DFT results

amorphous In-Ga-Zn oxide (In:Ga:Zn = 2:1:2), O atom (neighbours In at 2.13 Å (which has 5 O), In at 2.20 Å (6 O), In at 2.22 Å (5 O), In at 2.52 Å (6 O); 2.34 Å from the defect) at an O vacancy (charge +2; the missing O was bonded to 3 In and 1 Zn; nearest metals In at 2.1 Å, Zn at 2.1 Å, In at 2.3 Å, In at 2.7 Å and In at 3.3 Å) by HSE06 on r²SCAN geometries (remark: such values missed their lab check; a learned potential made the glass) → C_Q(¹⁷O) 4.29 MHz, electric field gradient asymmetry parameter 0.37
diamond (C), point defect N_{C}, charge -1, atom: C with 3 C at 1.45 to 1.46 Å, 2.2 Å from the defect by PBEsol ΔSCF on r²SCAN geometries (remark: such values missed their lab check) → C 1s binding energy shift with respect to the pristine bulk -4.69 eV
isolated system of one neutral bromine atom and one neutral silver atom, lowest electronic state found, head-on collision, by centre-of-mass energy by scalar-relativistic PBE0 (remark: not checked against measurements) → distance of closest approach at 1 eV 1.842 angstrom, distance of closest approach at 3 eV 1.761 angstrom, distance of closest approach at 10 eV 1.598 angstrom, distance of closest approach at 30 eV 1.385 angstrom, distance of closest approach at 100 eV 1.126 angstrom, distance of closest approach at 300 eV 0.900 angstrom
CHD* on Mo(321), chd: 1,3-cyclohexadiene by optB88-vdW//rev-vdW-DF2 (remark: the same calculation in rev-vdW-DF2 missed its lab check on binding energies) → harmonic ΔG_ads at 200 °C, 10 Pa -1.56 eV, harmonic ΔG_ads at 300 °C, 10 Pa -1.29 eV, harmonic ΔG_ads at 400 °C, 10 Pa -1.02 eV